PBE0-D3(BJ)//ωB97X-D3(BJ) gives gaseous WCl5(NCO) (name: pentachloro(isocyanato)tungsten) (remark: not checked against measurements) a vertical IE of 10.66 eV, an adiabatic ionisation energy of 9.91 eV, a vertical EA of 3.80 eV, an adiabatic electron affinity of 4.01 eV and an anion vertical detachment energy of 4.17 eV.
r2SCAN-D4//ωB97X-D3(BJ) gives gaseous SnMe(CF3) (name: methyl(trifluoromethyl)tin) (remark: not checked against measurements) a vertical IE of 8.75 eV, an adiabatic ionisation energy of 8.35 eV, a vertical EA of 1.45 eV, an adiabatic electron affinity of 1.59 eV and an anion vertical detachment energy of 1.63 eV.
r2SCAN-D4//ωB97X-D3(BJ) gives gaseous NiCp(OH) (name: (cyclopentadienyl)(hydroxo)nickel) (remark: not checked against measurements) a vertical IE of 7.97 eV and an adiabatic ionisation energy of 7.70 eV.
CCSD(T)//ωB97X-D3(BJ) gives gaseous SiH2Br2 (name: dibromosilane) a vertical IE of 10.91 eV and an adiabatic ionisation energy of 10.41 eV.
B2GP-PLYP-D3(BJ)//ωB97X-D3(BJ) gives gaseous TaCl5(C2H4) (name: pentachloro(ethylene)tantalum) (remark: not checked against measurements) a vertical IE of 10.70 eV, an adiabatic IE with rearrangement upon ionization of 9.35 eV, a vertical EA of 2.13 eV, an adiabatic electron affinity of 2.61 eV and an anion vertical detachment energy of 3.22 eV.
PBE0-D3(BJ)//ωB97X-D3(BJ) predicts that gaseous WHF (name: fluorohydridotungsten) (remark: not checked against measurements) has a vertical IE of 8.58 eV, an adiabatic ionisation energy of 8.35 eV and a vertical EA of 0.94 eV.
CCSD(T)//ωB97X-D3(BJ) predicts that gaseous Se(OH)(OEt) (name: ethoxo(hydroxo)selenium) (remark: not checked against measurements) has a vertical IE of 8.83 eV, an adiabatic ionisation energy of 8.39 eV, an adiabatic electron affinity of 0.69 eV and an anion vertical detachment energy of 2.66 eV.
B2GP-PLYP-D3(BJ)//ωB97X-D3(BJ) gives gaseous La(SiH3)Cl2 (name: dichloro(silyl)lanthanum) (remark: not checked against measurements) a vertical IE of 8.39 eV, an adiabatic ionisation energy of 7.52 eV, a vertical EA of 1.42 eV, an adiabatic electron affinity of 1.57 eV and an anion vertical detachment energy of 1.67 eV.
B2GP-PLYP-D3(BJ)//ωB97X-D3(BJ) gives gaseous InH(OEt) (name: ethoxohydridoindium) (remark: not checked against measurements) a vertical IE of 7.76 eV, an adiabatic ionisation energy of 6.76 eV, a vertical EA of 1.31 eV, an adiabatic electron affinity of 1.83 eV and an anion vertical detachment energy of 2.16 eV.
r2SCAN-D4//ωB97X-D3(BJ) predicts that gaseous NiOBr (name: bromooxonickel) (remark: not checked against measurements) has a vertical IE of 10.47 eV, an adiabatic IE with rearrangement upon ionization of 10.24 eV, a vertical EA of 3.23 eV, an adiabatic electron affinity of 3.20 eV and an anion vertical detachment energy of 3.31 eV.
B2GP-PLYP-D3(BJ)//ωB97X-D3(BJ) gives gaseous AlMe2(CH2Ph) (name: (benzyl)dimethylaluminium) a vertical IE of 8.13 eV and an adiabatic ionisation energy of 7.62 eV.
PBE0-D3(BJ)//ωB97X-D3(BJ) predicts that gaseous GeH2(NMe2) (name: (dimethylamido)dihydridogermanium) (remark: not checked against measurements) has a vertical IE of 7.22 eV, an adiabatic ionisation energy of 6.50 eV, a vertical EA of 0.66 eV, an adiabatic electron affinity of 1.42 eV and an anion vertical detachment energy of 2.28 eV.
CCSD(T)//ωB97X-D3(BJ) gives gaseous ZnH(vinyl) (name: hydrido(vinyl)zinc) (remark: not checked against measurements) a vertical IE of 10.22 eV and an adiabatic ionisation energy of 9.33 eV.
B2GP-PLYP-D3(BJ)//ωB97X-D3(BJ) gives gaseous ZnEt(SH) (name: ethyl(sulfanyl)zinc) (remark: not checked against measurements) a vertical IE of 9.32 eV, an adiabatic ionisation energy of 9.01 eV, an adiabatic electron affinity of 0.04 eV and an anion vertical detachment energy of 0.91 eV.
CCSD(T)//ωB97X-D3(BJ) gives gaseous SeF (name: selenium monofluoride) (remark: not checked against measurements) a vertical IE of 9.85 eV, an adiabatic ionisation energy of 9.77 eV, a vertical EA of 2.10 eV and an anion vertical detachment energy of 2.34 eV.
ωB97M-V//ωB97X-D3(BJ) predicts that gaseous RuCpCl (name: chloro(cyclopentadienyl)ruthenium) (remark: not checked against measurements) has a vertical IE of 7.95 eV, an adiabatic ionisation energy of 7.79 eV and a vertical EA of 0.52 eV.
PBE0-D3(BJ)//ωB97X-D3(BJ) predicts that gaseous HfI2 (name: hafnium diiodide) (remark: not checked against measurements) has a vertical IE of 7.62 eV, an adiabatic ionisation energy of 7.12 eV and an adiabatic electron affinity of 1.43 eV.
PBE0-D3(BJ)//ωB97X-D3(BJ) gives gaseous SnH3(NCO) (name: trihydrido(isocyanato)tin) (remark: not checked against measurements) a vertical IE of 10.37 eV, an adiabatic ionisation energy of 10.04 eV, an adiabatic electron affinity of 0.58 eV and an anion vertical detachment energy of 2.31 eV.
r2SCAN-D4//ωB97X-D3(BJ) gives gaseous GaCpMe2 (name: (cyclopentadienyl)dimethylgallium) (remark: not checked against measurements) a vertical IE of 8.10 eV, an adiabatic ionisation energy of 7.61 eV, an adiabatic electron affinity EA_ad (anion undergoes rearrangement) of 0.24 eV and a VDE of the rearranged anion of 1.24 eV.
PBE0-D3(BJ)//ωB97X-D3(BJ) predicts that gaseous SnF2(NH2)2 (name: diamidodifluorotin) (remark: not checked against measurements) has a vertical IE of 10.35 eV, an adiabatic ionisation energy of 9.56 eV, a vertical EA of 0.23 eV, an adiabatic electron affinity of 1.18 eV and an anion vertical detachment energy of 2.59 eV.
B2GP-PLYP-D3(BJ)//ωB97X-D3(BJ) gives gaseous Sn(tBu)(NMe2)2 (name: (tert-butyl)bis(dimethylamido)tin) (remark: not checked against measurements) a vertical IE of 6.29 eV, an adiabatic ionisation energy of 5.85 eV, a vertical EA of 1.33 eV, an adiabatic electron affinity of 1.98 eV and an anion vertical detachment energy of 2.29 eV.
r2SCAN-D4//ωB97X-D3(BJ) predicts that gaseous GaMe2(OCH2CF3) (name: dimethyl(2,2,2-trifluoroethoxo)gallium) (remark: not checked against measurements) has a vertical IE of 9.52 eV, an adiabatic ionisation energy of 8.76 eV, an adiabatic electron affinity of 0.45 eV and an anion vertical detachment energy of 1.48 eV.
B2GP-PLYP-D3(BJ)//ωB97X-D3(BJ) gives gaseous SnOI (name: iodooxotin) (remark: not checked against measurements) a vertical IE of 9.47 eV, an adiabatic IE with rearrangement upon ionization of 7.47 eV and an adiabatic electron affinity of 3.52 eV.
PBE0-D3(BJ)//ωB97X-D3(BJ) predicts that gaseous Hf(SH)4 (name: tetrakis(sulfanyl)hafnium) (remark: not checked against measurements) has a vertical IE of 9.49 eV, an adiabatic ionisation energy of 9.00 eV, a vertical EA of 0.70 eV, an adiabatic electron affinity of 1.25 eV and an anion vertical detachment energy of 1.66 eV.